{"formula": "LiNbO3-type zinc metatitanate", "case": "-1.5% uniaxial strain along [0001]", "xc": "r²SCAN+D3(BJ)-ATM", "volume [Å³/atom]": 10.1}
{"formula": "MgPd₂Ag₃", "sg": "P6/mmm", "xc": "HSEsol", "density of states within about 0.2 eV of the Fermi level [states/eV per atom]": 0.235, "shear modulus (Hill average) [GPa]": 37.87, "Young's modulus (Hill average) [GPa]": 101.5, "elastic constant C11 [GPa]": 148.0, "elastic constant C12 [GPa]": 92.04, "elastic constant C13 [GPa]": 65.78}
{"formula": "SrPd₇", "sg": "Fm3̄m", "case": "on the lattice of CaPd7", "xc": "GGA-PBEsol", "electron-phonon coupling constant λ": 0.257, "electrons' mean free path at 300 K [nm]": 6.078}
{"formula": "MgHf₂Ti", "sg": "P4/mmm", "xc": "r²SCAN", "density of states within about 0.2 eV of the Fermi level [states/eV per atom]": 0.868, "mean Fermi velocity [10⁵ m/s]": 2.667}